Computed values

According to rSCAN, GaMgRhZr (space group F4̄3m, cubic) (remark: doubtful: the k-mesh, or the interpolation on it, may be too coarse) has a reflectivity R(λ = 589 nm) of 46.61 %, an index of refraction at 589 nm of 3.143 and a k at 589 nm of 2.527.